LDA run on Na2MoF6 (P-31m), -0.75% biaxial strain in the (10-10) plane finished: density of states within about 0.2 eV of the Fermi level = 0.865 states/eV per atom, spin polarisation near the Fermi level = 100 %, largest spin moment on one atom = 1.609 μB
LDA run on TaCo (P4/mmm), on the lattice of TaPd finished: density of states within about 0.2 eV of the Fermi level = 1.285 states/eV per atom, mean Fermi velocity = 3.903 10⁵ m/s, largest spin moment on one atom = 0.000 μB
LDA run on Ca2PdCuP2 (P-6m2) finished: density of states within about 0.2 eV of the Fermi level = 0.250 states/eV per atom
GGA-PBEsol run on Co3Ga (Pm-3m), +2% biaxial strain in the (001) plane finished: density of states within about 0.2 eV of the Fermi level = 1.582 states/eV per atom, mean Fermi velocity = 1.516 10⁵ m/s, spin polarisation near the Fermi level = -83.45 %, largest spin moment on one atom = 1.467 μB, magnetocrystalline anisotropy (positive for an easy axis) = -0.009 meV/atom, magnetocrystalline anisotropy per volume (positive for an easy axis) = -0.130 MJ/m³
HSE run on Cu2RhAl3 (P4/mmm) finished: density of states within about 0.2 eV of the Fermi level = 0.262 states/eV per atom
GGA-PBEsol run on Pd2Pb (P63/mmc) finished: density of states within about 0.2 eV of the Fermi level = 0.478 states/eV per atom
HSE run on RuB (P-6m2), at 3 GPa finished: density of states within about 0.2 eV of the Fermi level = 0.186 states/eV per atom, mean Fermi velocity = 9.600 10⁵ m/s
LDA run on Pd5AgP (P4/mmm) finished: density of states within about 0.2 eV of the Fermi level = 0.469 states/eV per atom
AM05 run on Au2InGaTe4 (I-42m) finished: density of states within about 0.2 eV of the Fermi level = 0.073 states/eV per atom
r²SCAN+rVV10 run on CdP2 (R3m) finished: density of states within about 0.2 eV of the Fermi level = 0.104 states/eV per atom
r²SCAN run on Cr2FeGaN (P4/mmm), +2.4% biaxial strain in the (001) plane finished: density of states within about 0.2 eV of the Fermi level = 0.688 states/eV per atom, spin polarisation near the Fermi level = 41.78 %, largest spin moment on one atom = 2.674 μB, orbital moment of the most magnetic element = 0.062 μB, energy relative to the unstrained cell = 4.545 meV/atom, mean in-plane stress, positive in tension = 2.862 GPa
HSE run on ordered Sc0.5In0.5BN2 (P4/mmm) finished: density of states within about 0.2 eV of the Fermi level = 0.118 states/eV per atom
rMS-RPBEl run on Y2NBi (P4/nmm), +2.25% shear strain between [100] and [001] finished: density of states within about 0.2 eV of the Fermi level = 0.085 states/eV per atom
GGA-PBEsol run on ZnLa2C2 (I4/mmm), on the lattice of MgLa2C2 finished: density of states within about 0.2 eV of the Fermi level = 0.684 states/eV per atom
LAK run on A15 Mo3Ge (Pm-3n), at 6 GPa (remark: doubtful) finished: density of states within about 0.2 eV of the Fermi level = 0.470 states/eV per atom
TASK run on MoAl8 (I4/mmm) finished: density of states within about 0.2 eV of the Fermi level = 0.429 states/eV per atom
r²SCAN+SOC run on In4NAs3 (P3m1), on the lattice of In4NP3 finished: density of states within about 0.2 eV of the Fermi level = 0.060 states/eV per atom
GGA-PBEsol run on PbPd6Bi (P4/mmm), on the lattice of TiPd6Bi (remark: doubtful: the k-mesh, or the interpolation on it, may be too coarse) finished: density of states within about 0.2 eV of the Fermi level = 0.391 states/eV per atom
GGA-PBEsol run on Li2InMnSe4 (P2/m) finished: density of states within about 0.2 eV of the Fermi level = 0.243 states/eV per atom, spin polarisation near the Fermi level = 76.39 %, largest spin moment on one atom = 3.622 μB
LDA run on TaW2S6 (Cm), +1.6% uniaxial strain along [010] finished: density of states within about 0.2 eV of the Fermi level = 0.302 states/eV per atom
r²SCAN+rVV10 run on W2ReSSe5 (Cm), +3% biaxial strain in the (001) plane finished: density of states within about 0.2 eV of the Fermi level = 0.534 states/eV per atom
r²SCAN run on Mn2BiSb3 (Fmm2), on the lattice of Ti2BiSb3 finished: density of states within about 0.2 eV of the Fermi level = 0.511 states/eV per atom, spin polarisation near the Fermi level = -23.80 %, largest spin moment on one atom = 3.778 μB
OFR2 run on AuAl (P21/m) finished: density of states within about 0.2 eV of the Fermi level = 0.231 states/eV per atom
HSE run on Hf2ZrO (Cc) finished: density of states within about 0.2 eV of the Fermi level = 0.218 states/eV per atom